Calculated properties

Compound	Space group	Theory	Remark	Result
COSe	R3m	rev-vdW-DF2	doubtful	electron effective mass m* 2.27 m_0
CoW	Pm-3m	PBEsol+SOC	not the ground state	DOS near EF (about ±0.2 eV) 1.834 states/eV per atom; max. atomic spin moment ms 1.133 μ_B; largest orbital moment magnitude on any atom 0.102 μ_B